{"compound": "S8SnTi2W", "space_group": "C2/m", "system": "neutral native W interstitial, 36-atom supercell, elemental reference states", "method": "DFT-PBEsol", "formation energy [eV]": 0.73}
{"compound": "YRh3Sn2", "space_group": "P6mm", "system": "neutral Rh-on-Sn antisite, 36-atom cell, from the pure elements", "method": "PET-MAD-S 1.6 (machine-learned potential)", "formation energy [eV]": 1.92}
{"compound": "CdZn7O8", "space_group": "P3m1", "system": "neutral O vacancy (site 1 of 8), 48-atom cell, from the pure elements", "method": "MACE-MPA-0 (machine-learned potential)", "formation energy [eV]": 4.32}
{"compound": "Pb3SSe4Sn2", "space_group": "I4/mmm", "system": "neutral Pb-on-Sn antisite, 30-atom supercell, elemental reference states", "method": "r²SCAN+rVV10", "remark": "doubtful: the cells may differ in a second way, such as a distortion that only some of them made, so their differences needn't come from the stated change", "formation energy [eV]": -0.50}
{"compound": "Al2C3Nb2Ti3", "space_group": "R3m", "system": "neutral C vacancy (site 3 of 3), 40-atom supercell, elemental reference states", "method": "DFT-PBEsol", "formation energy [eV]": 3.24}
{"compound": "Si8Ti5W3", "space_group": "Pmm2", "system": "neutral Si vacancy (site 2 of 4), 32-atom supercell, elemental reference states", "method": "MACE-MPA-0 (machine-learned potential)", "formation energy [eV]": 1.60}
{"compound": "Au3Ca2Zn6", "space_group": "P31m", "system": "neutral Ca vacancy, 33-atom supercell, elemental reference states", "method": "DFT (r2SCAN)", "remark": "doubtful", "formation energy [eV]": 3.24}
{"compound": "YZnIn2", "space_group": "P4/mmm", "system": "neutral In vacancy, 32-atom cell, from the pure elements", "method": "DFT (r2SCAN)", "formation energy [eV]": 1.58}